Relaxed structures from a DFT study of these cases:
- O on N's site with added H near the interface of Al2O3 on GaN(0001)
- O on N's site near the interface of Al2O3 on GaN(0001)

They can include metastable forms and reference structures, such as a clean host or a free molecule. Learned potentials proposed many of the starting structures, and made any amorphous part.

A periodic cell (Al52Ga75H5N74O80, charge +2), relaxed in r2SCAN:
286
Lattice="11.4785 0 0 -0.4415 11.47 0 -0.3313 -0.3754 23.6772" pbc="T T T"
N 7.853 5.508 0.038
N 0.798 10.102 0.04
N 8.745 2.472 0.117
N 2.536 4.01 0.069
N 10.956 4.805 0.124
N 6.544 0.184 0.236
N 0.34 1.7 0.196
N 4.749 6.273 0.174
N 1.692 7.084 0.237
N 6.964 8.564 0.154
N 3.909 9.376 0.187
N 10.045 7.856 0.285
N 9.157 10.906 0.287
Ga 5.163 1.494 0.664
Ga 2.165 2.203 0.685
Ga 10.479 3.023 0.749
Ga 7.357 3.749 0.664
Ga 4.319 4.475 0.74
Ga 1.246 5.262 0.75
Ga 2.55 10.637 0.732
Ga 8.303 0.746 0.844
Ga 9.563 6.033 0.762
Ga 6.554 6.762 0.763
Ga 3.489 7.587 0.806
Ga 0.344 8.37 0.815
Ga 5.672 9.839 0.815
Ga 10.969 11.346 0.788
Ga 8.682 9.102 0.873
N 5.189 1.452 2.668
N 2.114 2.208 2.677
N 10.517 3.008 2.733
N 7.408 3.739 2.688
N 4.315 4.494 2.719
N 1.266 5.287 2.71
N 9.596 6.058 2.72
N 6.531 6.798 2.734
N 2.546 10.632 2.708
N 10.957 11.388 2.744
N 8.294 0.712 2.785
N 3.445 7.575 2.755
N 0.358 8.339 2.763
N 8.72 9.114 2.804
N 5.653 9.867 2.76
Ga 10.963 4.827 3.225
Ga 3.439 0.941 3.332
Ga 0.357 1.709 3.336
Ga 5.65 3.22 3.325
Ga 2.56 3.977 3.329
Ga 7.84 5.513 3.343
Ga 4.767 6.28 3.343
Ga 6.509 0.194 3.352
Ga 8.74 2.499 3.351
Ga 1.686 7.066 3.366
Ga 10.055 7.836 3.366
Ga 6.956 8.58 3.393
Ga 3.877 9.369 3.358
Ga 0.805 10.121 3.381
Ga 9.181 10.899 3.387
N 10.943 4.96 5.237
N 6.503 0.173 5.312
N 3.428 0.93 5.304
N 0.375 1.637 5.323
N 8.752 2.463 5.343
N 5.658 3.222 5.3
N 2.537 3.962 5.325
H 10.386 4.11 5.25
N 7.853 5.52 5.311
N 4.755 6.283 5.308
N 1.66 7.022 5.346
N 10.057 7.863 5.329
N 6.964 8.588 5.345
N 3.865 9.346 5.319
N 0.809 10.076 5.337
N 9.186 10.896 5.35
Ga 5.187 1.446 5.949
Ga 4.33 4.496 5.916
Ga 1.26 5.245 5.902
Ga 6.521 6.799 5.944
Ga 3.439 7.562 5.941
Ga 8.244 0.638 5.966
Ga 2.122 2.176 5.984
Ga 7.411 3.748 5.968
Ga 9.554 6.138 5.97
Ga 0.346 8.31 5.979
Ga 8.728 9.114 5.976
Ga 5.626 9.857 5.955
Ga 2.559 10.62 5.973
Ga -0.505 11.296 5.997
Ga 10.446 2.503 6.181
N 8.293 0.661 7.919
N 5.173 1.446 7.897
N 2.086 2.193 7.944
N 7.42 3.735 7.914
N 4.302 4.51 7.864
O 1.204 5.237 7.935
N 9.616 6.019 7.908
N 6.542 6.807 7.891
N 3.42 7.552 7.894
N 0.344 8.288 7.936
N 8.765 9.083 7.926
N 5.629 9.871 7.903
N 2.53 10.618 7.923
N -0.073 -0.112 7.955
N 10.526 2.909 8.009
Ga 5.637 3.224 8.514
Ga 4.776 6.296 8.5
Ga 6.975 8.612 8.526
Ga 3.868 9.359 8.547
Ga 6.502 0.188 8.568
Ga 3.434 0.909 8.598
Ga 8.69 2.426 8.605
Ga 2.634 3.91 8.58
Ga 10.821 4.721 8.611
Ga 7.831 5.528 8.575
Ga 1.697 7.124 8.61
Ga 10.06 7.793 8.61
Ga 0.795 10.07 8.632
Ga 9.19 10.865 8.602
Ga 0.381 1.617 8.709
N 5.63 3.25 10.431
N 4.785 6.314 10.413
N 6.486 0.242 10.504
N 3.399 0.918 10.543
N 8.736 2.44 10.515
N 2.595 3.972 10.5
N 10.88 4.728 10.54
N 7.819 5.529 10.526
N 1.696 7.012 10.546
N 10.07 7.744 10.548
N 6.987 8.661 10.451
N 3.85 9.365 10.479
N 9.218 10.88 10.538
N 0.801 10.004 10.585
N 0.353 1.618 10.664
Ga 1.223 5.207 11.023
Ga 7.387 3.72 11.075
Ga 4.387 4.556 11.088
Ga 6.513 6.868 11.09
Ga 3.5 7.582 11.101
Ga 8.767 9.103 11.115
Ga 5.63 9.916 11.077
Ga 8.271 0.647 11.211
Ga 5.152 1.513 11.181
Ga 2.135 2.198 11.241
Ga 10.475 2.909 11.18
Ga 2.539 10.601 11.226
Ga 9.53 6.022 11.303
Ga 0.334 8.23 11.279
Ga -0.513 11.247 11.334
H 8.292 0.572 12.739
O 1.091 5.04 12.836
O 6.59 7.39 12.844
O 4.788 1.941 12.94
O 7.315 3.368 12.883
O 4.778 4.78 12.915
O 3.884 7.507 12.892
O 9.081 8.956 12.931
O 5.324 10.005 12.881
O 1.842 2.475 13.053
O 10.393 3.016 13.09
O 9.043 6.126 13.141
O -0.246 10.702 13.11
O 2.552 10.832 13.093
O 0.235 7.847 13.16
Al 8.145 7.672 13.69
Al 5.603 3.304 13.761
Al 0.506 3.608 13.819
Al 5.299 8.396 13.825
Al 8.718 2.911 13.912
Al 4.041 6.068 13.927
Al 0.848 6.386 13.96
Al 4.158 10.913 13.956
Al 10.569 9.199 14.102
Al 1.136 11.129 14.332
Al 2.845 2.399 14.542
O 8.663 1.33 14.751
O -0.273 5.225 14.836
O 2.442 6.19 14.76
Al 9.352 5.74 14.935
O 6.967 8.633 14.859
O 5.546 0.485 15.013
O 4.127 3.598 14.993
O 4.253 9.434 14.98
O 5.088 6.868 15.067
O 9.655 7.63 15.103
O 3.062 0.732 15.206
O 0.43 0.779 15.2
O 6.669 2.983 15.225
O 8.984 4.026 15.198
O 0.708 9.603 15.235
O 9.442 10.254 15.228
Al 10.152 0.51 15.389
O 1.369 3.144 15.365
Al 7.036 1.178 15.602
O 7.538 5.957 15.647
Al 7.958 9.653 15.955
Al 6.506 7.328 16.139
Al 7.461 4.236 16.294
Al 4.514 0.85 16.508
Al 2.441 6.512 16.506
Al -0.136 5.102 16.649
O 7.259 11.109 16.572
Al 0.63 1.998 16.654
Al 4.338 3.972 16.727
Al 4.082 9.177 16.673
O 10.327 1.488 16.841
O 0.747 6.571 16.848
O 2.611 8.228 16.852
Al 0.974 9.062 16.894
O 9.743 5.837 16.963
Al 9.617 7.621 17.038
O 7.968 8.279 17.088
O 6.152 1.459 17.212
O 3.808 2.374 17.271
O 5.917 4.542 17.358
O 3.213 5.216 17.416
O 5.335 8.068 17.357
O 10.757 8.918 17.441
O 0.04 3.597 17.521
O 3.986 10.77 17.47
O 8.499 3.84 17.78
Al 9.535 2.469 18.041
Al 7.139 0.381 18.092
O 1.52 1.414 18.133
O 1.551 9.854 18.472
Al 9.058 5.374 18.707
O 8.488 1.198 18.773
Al 3.284 2.322 18.959
O 9.691 7.224 19.009
Al 5.072 7.689 19.07
Al 10.275 9.332 19.119
Al 1.537 -0.017 19.205
Al 5.886 4.648 19.188
O 5.907 10.807 19.264
O -0.627 11.044 19.308
Al 0.311 3.482 19.39
O 2.139 3.685 19.381
Al 2.923 5.334 19.378
O 4.643 6.021 19.42
O 1.661 6.652 19.447
O 3.747 8.823 19.44
O 8.684 10.138 19.371
Al 4.096 10.664 19.37
O 10.557 2.217 19.501
O 10.699 4.968 19.474
O 3.395 0.61 19.607
Al 9.865 0.519 19.688
O 4.807 3.277 19.661
O 7.525 5.219 19.707
Al 1.941 8.456 19.653
Al -0.201 6.682 19.827
O 6.499 8.105 19.946
Al 7.114 9.699 19.873
O 0.107 8.518 20.086
O 1.582 -0.272 21.142
O 0.53 3.624 21.322
O 3.036 5.158 21.308
O 3.983 10.633 21.336
O 9.33 0.648 21.423
O 6.729 2.087 21.354
Al 5.237 2.946 21.535
O 5.798 4.775 21.538
O 2.035 8.653 21.477
O 3.416 2.294 21.56
O 8.955 3.87 21.587
Al 7.593 5.141 21.636
O 10.787 6.336 21.57
O 7.241 9.769 21.646
Al 3.169 0.467 21.669
O 8.02 6.928 21.732
O 10.028 9.283 21.749
Al 2.239 3.649 21.842
O 4.831 7.648 21.752
Al 0.475 9.603 21.76
Al 8.347 2.145 21.895
Al 10.603 4.533 21.899
Al 6.631 8.078 21.885
Al 4.476 5.904 21.981
Al 3.665 9.011 22.002
Al 9.627 7.546 22.132
Al 8.763 10.493 22.14
H 6.249 -0.219 22.891
H -0.015 1.303 22.851
H 1.364 6.752 22.894
N 3.096 0.522 23.655
N 5.267 2.873 23.662

A periodic cell (Al52Ga75H5N74O80, charge +2), relaxed in r2SCAN:
286
Lattice="11.4785 0 0 -0.4415 11.47 0 -0.3313 -0.3754 23.6772" pbc="T T T"
N 7.851 5.507 0.032
N 0.795 10.087 0.032
N 8.738 2.465 0.123
N 2.526 4.01 0.066
N 10.947 4.79 0.138
N 6.528 0.173 0.214
N 0.33 1.696 0.21
N 4.745 6.269 0.168
N 1.684 7.072 0.244
N 6.96 8.559 0.15
N 3.902 9.368 0.186
N 10.042 7.843 0.288
N 9.152 10.888 0.269
Ga 7.335 3.751 0.639
Ga 5.156 1.487 0.657
Ga 2.17 2.2 0.668
Ga 4.309 4.474 0.736
Ga 2.544 10.629 0.73
Ga 8.289 0.719 0.81
Ga 10.468 3.017 0.766
Ga 1.235 5.253 0.765
Ga 9.559 6.022 0.773
Ga 6.548 6.759 0.761
Ga 3.482 7.58 0.806
Ga 0.34 8.361 0.821
Ga 5.665 9.83 0.813
Ga 10.962 11.326 0.766
Ga 8.678 9.089 0.872
N 7.365 3.754 2.648
N 8.273 0.671 2.745
N 5.187 1.446 2.66
N 2.132 2.209 2.653
N 4.299 4.499 2.712
N 1.246 5.28 2.726
N 9.592 6.043 2.733
N 6.525 6.796 2.729
N 2.537 10.627 2.707
N 10.951 11.357 2.717
N 10.495 2.979 2.793
N 3.437 7.571 2.754
N 0.352 8.331 2.768
N 8.718 9.1 2.803
N 5.643 9.856 2.756
Ga 3.442 0.933 3.332
Ga 0.406 1.649 3.271
Ga 8.633 2.467 3.265
Ga 5.622 3.221 3.319
Ga 2.553 3.978 3.337
Ga 10.952 4.832 3.284
Ga 7.828 5.511 3.344
Ga 4.761 6.281 3.346
Ga 6.496 0.178 3.354
Ga 1.682 7.063 3.376
Ga 10.051 7.824 3.379
Ga 6.952 8.575 3.394
Ga 3.868 9.363 3.361
Ga 0.799 10.108 3.394
Ga 9.175 10.886 3.381
N 6.515 0.182 5.31
N 3.417 0.941 5.302
N 0.362 1.677 5.276
N 8.674 2.456 5.258
Ga 10.466 2.963 5.3
N 5.637 3.228 5.29
N 2.534 3.98 5.327
N 10.946 4.784 5.303
N 7.852 5.517 5.305
N 4.759 6.291 5.309
N 10.062 7.809 5.338
N 6.968 8.591 5.342
N 3.863 9.358 5.32
N 0.78 10.111 5.347
N 9.188 10.888 5.338
N 1.662 7.042 5.352
Ga 5.186 1.447 5.942
Ga 7.393 3.751 5.943
Ga 4.321 4.506 5.918
Ga 1.234 5.261 5.893
Ga 6.532 6.802 5.943
Ga 3.443 7.572 5.944
Ga 11.384 -0.089 6
Ga 8.282 0.665 5.953
Ga 2.106 2.196 5.975
Ga 9.596 6.038 5.961
Ga 0.338 8.328 5.982
Ga 8.742 9.096 5.968
Ga 5.633 9.869 5.952
Ga 2.545 10.629 5.972
H 10.86 2.907 7.215
N 8.309 0.673 7.904
N 5.184 1.453 7.89
N 2.087 2.201 7.942
N 7.436 3.74 7.892
N 4.308 4.517 7.866
N 9.632 6.022 7.915
N 6.554 6.811 7.889
N 3.433 7.563 7.896
N 0.352 8.297 7.939
N 8.775 9.095 7.92
N 5.64 9.879 7.899
N 2.537 10.627 7.923
N -0.062 -0.092 7.96
O 1.216 5.256 7.958
N 10.585 2.953 8.188
Ga 5.651 3.232 8.505
Ga 4.786 6.303 8.499
Ga 6.986 8.619 8.52
Ga 3.879 9.371 8.545
Ga 6.52 0.198 8.554
Ga 3.445 0.92 8.593
Ga 8.711 2.433 8.569
Ga 2.639 3.918 8.586
Ga 7.845 5.531 8.57
Ga 1.71 7.136 8.613
Ga 10.064 7.804 8.604
Ga 0.801 10.078 8.628
Ga 9.201 10.878 8.594
Ga 10.854 4.796 8.69
Ga 0.422 1.593 8.764
N 5.648 3.26 10.422
N 4.796 6.322 10.412
N 7 8.668 10.446
N 6.506 0.249 10.493
N 3.413 0.928 10.54
N 8.758 2.455 10.491
N 2.607 3.976 10.51
N 7.834 5.536 10.523
N 10.079 7.755 10.547
N 3.863 9.376 10.478
N 9.232 10.889 10.534
N 10.897 4.758 10.602
N 1.709 7.023 10.552
N 0.812 10.013 10.585
N 0.375 1.618 10.707
Ga 7.406 3.724 11.067
Ga 4.404 4.562 11.086
Ga 1.25 5.221 11.05
Ga 6.526 6.875 11.083
Ga 3.513 7.592 11.1
Ga 8.777 9.114 11.111
Ga 5.645 9.925 11.07
Ga 8.29 0.665 11.196
Ga 5.173 1.519 11.168
Ga 10.488 2.918 11.192
Ga 2.551 10.611 11.224
Ga 2.159 2.204 11.267
Ga 9.536 6.04 11.32
Ga 0.344 8.238 11.28
Ga -0.503 11.249 11.345
H 8.313 0.603 12.726
O 6.596 7.397 12.838
O 4.821 1.935 12.927
O 7.328 3.378 12.878
O 4.782 4.78 12.917
O 1.126 5.045 12.861
O 3.888 7.508 12.893
O 9.088 8.963 12.93
O 5.339 10.004 12.876
O 1.854 2.485 13.078
O 10.4 3.02 13.101
O -0.237 10.701 13.118
O 2.562 10.845 13.094
O 9.038 6.135 13.15
O 0.24 7.851 13.165
Al 8.148 7.682 13.687
Al 5.609 3.304 13.754
Al 0.509 3.617 13.829
Al 5.305 8.393 13.82
Al 8.721 2.913 13.914
Al 4.042 6.069 13.929
Al 4.174 10.909 13.945
Al 0.855 6.393 13.972
Al 10.575 9.202 14.104
Al 1.143 11.14 14.336
Al 2.831 2.412 14.578
O 8.661 1.331 14.753
O -0.276 5.231 14.835
O 2.449 6.201 14.775
Al 9.349 5.744 14.938
O 6.973 8.634 14.86
O 5.54 0.485 15.014
O 4.129 3.599 14.998
O 4.257 9.432 14.974
O 5.098 6.868 15.061
O 9.66 7.633 15.108
O 3.048 0.742 15.224
O 0.425 0.789 15.195
O 6.672 2.984 15.222
O 8.989 4.026 15.203
O 0.715 9.617 15.241
O 9.445 10.253 15.23
Al 10.15 0.509 15.387
O 1.357 3.158 15.39
Al 7.032 1.178 15.6
O 7.54 5.955 15.654
Al 7.961 9.654 15.958
Al 6.509 7.328 16.138
Al 7.464 4.233 16.297
Al 4.508 0.847 16.507
Al 2.436 6.506 16.521
Al -0.144 5.084 16.648
O 7.256 11.109 16.571
Al 0.619 1.988 16.662
Al 4.344 3.97 16.732
Al 4.08 9.172 16.666
O 10.322 1.464 16.853
O 0.748 6.54 16.87
O 2.603 8.227 16.857
Al 0.979 9.084 16.9
O 9.741 5.837 16.968
Al 9.623 7.621 17.037
O 7.972 8.28 17.091
O 6.147 1.459 17.211
O 3.804 2.374 17.272
O 5.921 4.538 17.364
O 3.22 5.213 17.423
O 5.333 8.064 17.353
O 10.765 8.914 17.445
O 0.005 3.578 17.529
O 3.982 10.764 17.466
O 8.499 3.836 17.783
Al 9.543 2.469 18.044
Al 7.137 0.384 18.09
O 1.515 1.411 18.139
O 1.556 9.858 18.479
Al 9.058 5.372 18.707
O 8.484 1.199 18.776
Al 3.275 2.318 18.958
O 9.694 7.228 19.014
Al 5.071 7.683 19.066
Al 10.27 9.32 19.124
Al 1.531 -0.02 19.212
Al 5.886 4.644 19.192
O 5.903 10.804 19.258
O -0.632 11.034 19.311
Al 0.302 3.477 19.399
O 2.13 3.682 19.379
Al 2.923 5.327 19.378
O 4.644 6.017 19.426
O 3.748 8.818 19.437
O 8.681 10.134 19.375
Al 4.091 10.658 19.363
O 10.555 2.209 19.512
O 10.696 4.966 19.477
O 1.665 6.647 19.451
O 3.393 0.607 19.608
Al 9.86 0.512 19.686
O 4.801 3.275 19.662
O 7.526 5.216 19.709
Al 1.944 8.45 19.651
Al -0.198 6.676 19.828
O 6.499 8.097 19.939
Al 7.107 9.693 19.864
O 0.112 8.512 20.086
O 1.578 -0.279 21.142
O 0.525 3.619 21.328
O 3.035 5.151 21.307
O 3.981 10.627 21.331
O 9.325 0.641 21.423
O 6.726 2.087 21.359
Al 5.23 2.942 21.532
O 5.797 4.771 21.535
O 2.038 8.646 21.475
O 3.405 2.289 21.556
O 8.954 3.864 21.591
Al 7.593 5.138 21.634
O 10.789 6.327 21.575
O 7.23 9.764 21.638
Al 3.166 0.46 21.662
O 8.02 6.925 21.729
O 10.025 9.268 21.741
Al 2.233 3.647 21.841
O 4.831 7.645 21.75
Al 0.475 9.59 21.754
Al 8.346 2.139 21.894
Al 10.6 4.526 21.909
Al 6.628 8.073 21.88
Al 4.474 5.901 21.976
Al 3.664 9.006 22.001
Al 9.626 7.535 22.134
Al 8.759 10.479 22.123
H 6.219 -0.237 22.869
H -0.04 1.316 22.865
H 1.354 6.735 22.901
N 3.091 0.512 23.647
N 5.249 2.868 23.648

A periodic cell (Al52Ga75H5N74O80, charge +2), relaxed in r2SCAN:
286
Lattice="11.4785 0 0 -0.4415 11.47 0 -0.3313 -0.3754 23.6772" pbc="T T T"
N 7.859 5.5 0.043
N 0.795 10.089 0.046
N 8.741 2.462 0.118
N 2.526 4.006 0.079
N 10.951 4.788 0.127
N 6.541 0.173 0.226
N 0.337 1.69 0.216
N 4.749 6.267 0.17
N 6.963 8.555 0.152
N 3.905 9.365 0.185
N 1.685 7.063 0.252
N 10.043 7.834 0.297
N 9.158 10.892 0.29
Ga 5.165 1.486 0.657
Ga 2.17 2.198 0.68
Ga 7.35 3.743 0.661
Ga 4.317 4.471 0.735
Ga 2.549 10.625 0.731
Ga 8.297 0.733 0.838
Ga 10.469 3.018 0.756
Ga 1.225 5.245 0.784
Ga 9.57 6.008 0.791
Ga 6.555 6.752 0.762
Ga 3.484 7.575 0.806
Ga 0.341 8.354 0.822
Ga 5.669 9.829 0.813
Ga 10.966 11.329 0.788
Ga 8.68 9.083 0.875
N 5.191 1.444 2.659
N 2.118 2.205 2.695
N 10.503 2.975 2.748
N 7.396 3.734 2.674
N 4.311 4.494 2.711
N 1.228 5.267 2.745
N 6.532 6.79 2.729
N 2.543 10.621 2.707
N 8.287 0.694 2.773
N 9.61 6.019 2.753
N 3.437 7.565 2.754
N 0.353 8.33 2.768
N 8.723 9.092 2.804
N 5.649 9.857 2.758
N 10.955 11.38 2.766
Ga 0.358 1.702 3.249
Ga 3.452 0.924 3.321
Ga 5.641 3.216 3.317
Ga 2.561 3.993 3.331
Ga 7.836 5.503 3.35
Ga 4.768 6.279 3.342
Ga 6.508 0.183 3.355
Ga 8.706 2.483 3.352
Ga 10.939 4.769 3.363
Ga 1.678 7.053 3.374
Ga 10.055 7.808 3.376
Ga 6.954 8.569 3.393
Ga 3.875 9.357 3.36
Ga 0.808 10.103 3.388
Ga 9.163 10.88 3.383
N 6.526 0.175 5.311
N 3.453 0.917 5.289
N 8.708 2.469 5.316
N 5.634 3.223 5.289
N 2.554 4.003 5.317
N 10.941 4.774 5.343
N 7.848 5.517 5.311
N 4.763 6.297 5.304
N 1.67 7.033 5.348
N 10.061 7.815 5.336
N 6.96 8.584 5.34
N 3.866 9.354 5.319
N 0.798 10.079 5.338
N 9.163 10.866 5.336
N 0.342 1.688 5.436
Ga 5.216 1.439 5.946
Ga 7.383 3.748 5.95
Ga 4.341 4.521 5.918
Ga 1.228 5.262 5.903
Ga 6.531 6.799 5.946
Ga 3.444 7.569 5.943
Ga 8.283 0.674 5.966
Ga 2.256 2.23 5.952
Ga 10.396 3.053 5.964
Ga 9.592 6.051 5.961
Ga 0.343 8.299 5.983
Ga 8.724 9.076 5.973
Ga 5.635 9.866 5.955
Ga 2.552 10.617 5.977
Ga 10.911 11.242 5.988
H 0.382 1.721 6.463
N -0.076 -0.101 7.94
N 8.295 0.667 7.914
N 5.172 1.451 7.89
N 2.087 2.205 7.914
N 10.529 2.953 7.925
N 7.416 3.741 7.899
N 4.306 4.518 7.863
O 1.219 5.256 7.949
N 9.618 6.022 7.913
N 6.544 6.814 7.891
N 3.424 7.562 7.895
N 0.344 8.296 7.937
N 8.766 9.087 7.922
N 5.632 9.879 7.901
N 2.528 10.625 7.921
Ga 5.641 3.229 8.51
Ga 4.779 6.304 8.501
Ga 6.977 8.618 8.526
Ga 3.871 9.368 8.546
Ga 6.51 0.199 8.563
Ga 3.43 0.917 8.591
Ga 8.725 2.442 8.553
Ga 2.63 3.927 8.572
Ga 10.822 4.725 8.62
Ga 7.834 5.531 8.568
Ga 1.7 7.131 8.611
Ga 10.058 7.792 8.604
Ga 0.791 10.081 8.628
Ga 9.186 10.873 8.594
Ga 0.344 1.653 8.687
N 5.63 3.255 10.427
N 4.785 6.322 10.413
N 6.488 0.252 10.502
N 3.396 0.926 10.534
N 8.745 2.453 10.479
N 2.596 3.979 10.492
N 10.884 4.741 10.549
N 7.819 5.534 10.521
N 1.699 7.022 10.548
N 10.07 7.752 10.545
N 6.988 8.669 10.45
N 3.852 9.375 10.476
N 9.219 10.886 10.53
N 0.346 1.632 10.639
N 0.8 10.013 10.579
Ga 1.226 5.217 11.022
Ga 7.393 3.72 11.058
Ga 4.389 4.562 11.082
Ga 6.516 6.873 11.087
Ga 3.502 7.591 11.1
Ga 8.768 9.11 11.111
Ga 5.633 9.926 11.075
Ga 8.278 0.667 11.19
Ga 5.149 1.52 11.176
Ga 2.13 2.206 11.223
Ga 10.471 2.922 11.174
Ga 2.538 10.608 11.219
Ga 9.53 6.029 11.299
Ga 0.333 8.237 11.275
Ga -0.514 11.256 11.324
H 8.316 0.609 12.721
O 1.101 5.041 12.836
O 6.591 7.395 12.842
O 4.777 1.946 12.938
O 7.316 3.364 12.869
O 4.78 4.784 12.911
O 3.887 7.515 12.89
O 9.082 8.961 12.929
O 5.326 10.013 12.88
O 1.838 2.469 13.038
O 10.395 3.016 13.085
O 9.042 6.13 13.139
O -0.246 10.709 13.104
O 2.551 10.832 13.086
O 0.234 7.849 13.157
Al 8.147 7.676 13.686
Al 5.606 3.307 13.753
Al 0.511 3.606 13.811
Al 5.301 8.404 13.822
Al 8.718 2.908 13.904
Al 4.045 6.074 13.921
Al 0.851 6.387 13.957
Al 4.155 10.918 13.954
Al 10.571 9.202 14.096
Al 1.137 11.127 14.327
Al 2.856 2.394 14.518
O 8.665 1.329 14.747
O -0.27 5.227 14.833
O 2.446 6.193 14.755
Al 9.353 5.739 14.929
O 6.969 8.636 14.858
O 5.551 0.488 15.009
O 4.131 3.596 14.989
O 4.255 9.439 14.978
O 5.09 6.872 15.066
O 9.652 7.63 15.101
O 3.071 0.728 15.194
O 0.436 0.775 15.201
O 6.672 2.983 15.217
O 8.982 4.026 15.19
O 0.708 9.6 15.23
O 9.446 10.256 15.227
Al 10.157 0.513 15.385
O 1.379 3.138 15.351
Al 7.04 1.179 15.597
O 7.539 5.957 15.651
Al 7.962 9.654 15.953
Al 6.507 7.33 16.137
Al 7.461 4.235 16.288
Al 4.517 0.851 16.503
Al 2.447 6.514 16.5
Al 0.638 2.003 16.647
Al -0.129 5.11 16.645
O 7.26 11.107 16.571
Al 4.335 3.97 16.721
Al 4.086 9.18 16.67
O 10.331 1.499 16.833
O 0.749 6.587 16.835
O 2.618 8.229 16.85
Al 0.972 9.046 16.887
O 9.747 5.835 16.962
Al 9.614 7.619 17.034
O 7.968 8.281 17.088
O 6.156 1.461 17.209
O 3.809 2.372 17.269
O 5.914 4.536 17.356
O 3.21 5.215 17.412
O 5.336 8.069 17.358
O 10.755 8.914 17.438
O 0.061 3.606 17.515
O 3.989 10.772 17.47
O 8.5 3.836 17.775
Al 9.527 2.461 18.04
Al 7.136 0.377 18.089
O 1.522 1.412 18.132
O 1.549 9.846 18.469
Al 9.058 5.37 18.705
O 8.488 1.189 18.773
Al 3.278 2.316 18.954
O 9.69 7.221 19.009
Al 5.071 7.684 19.069
Al 10.274 9.327 19.114
Al 1.536 -0.024 19.2
Al 5.884 4.64 19.184
O 5.907 10.803 19.264
O -0.628 11.04 19.303
Al 0.311 3.48 19.384
O 2.14 3.681 19.382
Al 2.92 5.33 19.376
O 4.642 6.015 19.42
O 1.657 6.647 19.444
O 3.745 8.819 19.442
O 8.686 10.132 19.381
Al 4.095 10.66 19.369
O 10.557 2.215 19.494
O 10.697 4.964 19.473
O 3.391 0.605 19.61
Al 9.866 0.514 19.689
O 4.805 3.27 19.663
O 7.524 5.211 19.706
Al 1.938 8.451 19.651
Al -0.206 6.677 19.83
O 6.498 8.1 19.945
Al 7.113 9.694 19.873
O 0.104 8.514 20.087
O 1.576 -0.281 21.144
O 0.528 3.616 21.323
O 3.033 5.153 21.31
O 3.979 10.628 21.337
O 9.334 0.641 21.426
O 6.727 2.078 21.354
Al 5.235 2.939 21.533
O 5.798 4.768 21.54
O 2.032 8.645 21.477
O 3.409 2.289 21.566
O 8.954 3.86 21.587
Al 7.594 5.133 21.637
O 10.787 6.326 21.574
O 7.238 9.764 21.647
Al 3.164 0.461 21.665
O 8.019 6.92 21.733
Al 2.233 3.646 21.847
O 4.83 7.643 21.751
O 10.027 9.267 21.761
Al 0.471 9.591 21.76
Al 8.345 2.137 21.895
Al 10.602 4.523 21.903
Al 6.63 8.071 21.883
Al 4.476 5.899 21.979
Al 3.662 9.003 21.999
Al 9.624 7.53 22.143
Al 8.764 10.482 22.14
H 6.247 -0.234 22.881
H -0.019 1.293 22.87
H 1.351 6.715 22.908
N 3.092 0.512 23.658
N 5.262 2.866 23.655
